Formula, System, Method, Remark, Result
Mo(111): MoO2(acac)* -> MoO2* + acac*, acac: acetylacetonate, optB88-vdW//rev-vdW-DF2, this method puts whole depositions too far uphill, reaction energy at infinite separation of the adsorbed species -0.58 eV
gas-phase reaction e + RhHCl → RhH + Cl⁺ + 2e, -, ωB97M-V//ωB97X-D3(BJ), not checked against measurements, "Eth (thermochemical, 0 K) 16.19 eV"